{"formula": "P4Se3S3", "sg": "Pmc21", "xc": "r2SCAN+rVV10", "heat of formation [eV/atom]": 0.0}
{"formula": "Cu7Ge", "sg": "Fm-3m", "case": "O_{i}", "xc": "r2SCAN", "E_b of one added O atom [eV]": -0.03, "volume change on inserting one O atom [Å³]": 12.3, "difference in total cell magnetic moment (with minus without one interstitial O atom) [μ_B]": 0.00}
{"formula": "La16SnSi23O72", "sg": "Cm", "xc": "HSE06", "calculated band gap [eV]": 5.5}
{"formula": "CuCd2GaSeS3", "sg": "Cm", "xc": "DD-r2SCANH with spin-orbit coupling", "calculated band gap [eV]": 1.9}
{"formula": "K2PdF4 (potassium tetrafluoropalladate(II))", "sg": "C2/m", "xc": "HSE06", "calculated band gap [eV]": 4.4}
{"formula": "MnGaGe", "sg": "P4/nmm", "xc": "r2SCAN+rVV10", "ρ [g/cm³]": 6.98, "decomposition energy ΔE_d (compound minus competing phases) [meV per atom]": 33, "cohesive energy [eV/atom]": 3.66, "total DOS at the Fermi energy [per eV per atom]": 0.37}
{"formula": "Ta3NbC4", "sg": "Cmmm", "xc": "r2SCAN", "magnetic moment [Bohr magnetons per atom]": 0.0}
{"formula": "Ge8Te7Se", "sg": "R3m", "xc": "HSE06 with spin-orbit coupling where it matters, averaged at 300 K, over all directions", "avg. m_h* at the HSE06 level [mₑ]": 0.23}
{"formula": "Sc35InSb18P18", "sg": "P3m1", "xc": "r2SCAN", "G-modulus [GPa]": 49, "E-modulus [GPa]": 124}
{"formula": "Sc3PdSi3", "sg": "Pnma", "xc": "r2SCAN", "heat of formation [eV/atom]": -0.9}
{"formula": "Ge8Se7S", "sg": "P-1", "xc": "r2SCAN+rVV10", "ρ [g/cm³]": 5.18, "decomposition energy ΔE_d (compound minus competing phases) [meV per atom]": 30, "cohesive energy [eV/atom]": 3.62}
{"formula": "Rb2Ca2Si2O7", "sg": "P-31m", "xc": "r2SCAN+rVV10", "magnetic moment [Bohr magnetons per atom]": 0.0}
{"formula": "Mn5Sn3", "sg": "P63/mcm", "case": "(0001) surface", "xc": "r2SCAN", "remark": "on (0001), next to Mn", "ΔE‡_diss from H2(g) (r²SCAN) [eV]": 0.275, "H2 dissociation barrier relative to the adsorbed molecule at the r2SCAN level [eV]": 0.37, "r²SCAN transition state energy for dissociative chemisorption of H2 [eV]": 0.28, "H2 dissociated-state energy with the fragments next to each other (r2SCAN meta-GGA) [eV]": -0.23}
{"formula": "B27 YCu(301)", "xc": "r2SCAN", "electron work function [eV]": 3.2}
{"formula": "CsCl-type TmIr(110)", "xc": "r2SCAN", "electron work function [eV]": 4.0}
{"formula": "Fe5(PO4)4(01-2)", "sg": "P-1", "xc": "r2SCAN", "surface energy per unit area [J/m2]": 0.7}